Computed values

The complex formed by In substituting for Ga and an O monovacancy in beta-gallium oxide [C2/m, #12] (ground-state structure at each charge state q) was studied in r2SCAN (remark: not checked against measurements), where its lowest principal value of the elastic dipole (positive if it expands the crystal) (charge 0) equals -1.3 eV, its middle principal value of the elastic dipole (positive if it expands the crystal) (charge 0) equals 5.5 eV and its highest principal value of the elastic dipole (positive if it expands the crystal) (charge 0) equals 6.3 eV.
Within HSE06, Zr on Si's site next to interstitial H in alpha-quartz SiO2 [P3221] (in its lowest form at each charge) (remark: not checked against measurements) is found to have a lowest principal value of the elastic dipole (positive if it expands the crystal) (charge +1, Fermi level at the valence band top) of -1.1 eV, a middle principal value of the elastic dipole (positive if it expands the crystal) (charge +1, Fermi level at the valence band top) of 4.1 eV and a highest principal value of the elastic dipole (positive if it expands the crystal) (charge +1, Fermi level at the valence band top) of 8.6 eV.
The complex formed by C substituting for O and F substituting for O in alpha-alumina (ground-state structure at each charge state q) was studied in HSE06 (remark: the spin is unsure; the supercell may bias an open shell's anisotropy; not checked against measurements), where its lowest principal value of the elastic dipole (positive if it expands the crystal) (charge +1, Fermi level at the valence band top) equals 4.8 eV, its middle principal value of the elastic dipole (positive if it expands the crystal) (charge +1, Fermi level at the valence band top) equals 6.7 eV and its highest principal value of the elastic dipole (positive if it expands the crystal) (charge +1, Fermi level at the valence band top) equals 21.5 eV.
Within DD-r2SCAN, the complex formed by F substituting for O and Sc substituting for Zr in monoclinic zirconia (ground-state structure at each charge state q) (remark: not checked against measurements) is found to have a lowest principal value of the elastic dipole (positive if it expands the crystal) (charge 0) of -3.3 eV, a middle principal value of the elastic dipole (positive if it expands the crystal) (charge 0) of -0.2 eV and a highest principal value of the elastic dipole (positive if it expands the crystal) (charge 0) of 1.2 eV.
Within HSE06, the complex formed by Na substituting for Ca and a F monovacancy in alpha-calcium fluoride (ground-state structure at each charge state q) (remark: the supercell may bias an open shell's anisotropy; not checked against measurements) is found to have a lowest principal value of the elastic dipole (positive if it expands the crystal) (charge +1, Fermi level at the valence band top) of -1.9 eV, a middle principal value of the elastic dipole (positive if it expands the crystal) (charge +1, Fermi level at the valence band top) of 2.2 eV and a highest principal value of the elastic dipole (positive if it expands the crystal) (charge +1, Fermi level at the valence band top) of 2.7 eV.
B on Si's site next to Mg on Si's site in β-Si3N4 [P63/m] (in its lowest form at each charge) was studied in HSE06 (remark: the supercell may bias an open shell's anisotropy; not checked against measurements), where its lowest principal value of the elastic dipole (positive if it expands the crystal) (charge -2, Fermi level at the valence band top) equals 0.9 eV, its middle principal value of the elastic dipole (positive if it expands the crystal) (charge -2, Fermi level at the valence band top) equals 5.3 eV and its highest principal value of the elastic dipole (positive if it expands the crystal) (charge -2, Fermi level at the valence band top) equals 8.6 eV.
The complex formed by As substituting for Si and a native C interstitial in 4H-silicon carbide (ground-state structure at each charge state q) was studied in DD-r2SCAN (remark: the spin is unsure; the pair may not be bound; not checked against measurements), where its lowest principal value of the elastic dipole (positive if it expands the crystal) (charge +1, Fermi level at the valence band top) equals 14.0 eV, its middle principal value of the elastic dipole (positive if it expands the crystal) (charge +1, Fermi level at the valence band top) equals 15.9 eV and its highest principal value of the elastic dipole (positive if it expands the crystal) (charge +1, Fermi level at the valence band top) equals 36.7 eV.
Within HSE06, Si on Hf's site next to Ti on Hf's site in monoclinic HfO2 [P21/c] (in its lowest form at each charge) (remark: the supercell may bias an open shell's anisotropy; not checked against measurements) is found to have a lowest principal value of the elastic dipole (positive if it expands the crystal) (charge -1, Fermi level at the valence band top) of -9.4 eV, a middle principal value of the elastic dipole (positive if it expands the crystal) (charge -1, Fermi level at the valence band top) of -1.4 eV and a highest principal value of the elastic dipole (positive if it expands the crystal) (charge -1, Fermi level at the valence band top) of 4.7 eV.
The complex formed by Be substituting for Ga and a Be interstitial in alpha-gallium nitride (ground-state structure at each charge state q) was studied in DD-r2SCAN (remark: not checked against measurements), where its lowest principal value of the elastic dipole (positive if it expands the crystal) (charge +1, Fermi level at the valence band top) equals -6.0 eV, its middle principal value of the elastic dipole (positive if it expands the crystal) (charge +1, Fermi level at the valence band top) equals -3.3 eV and its highest principal value of the elastic dipole (positive if it expands the crystal) (charge +1, Fermi level at the valence band top) equals 3.2 eV.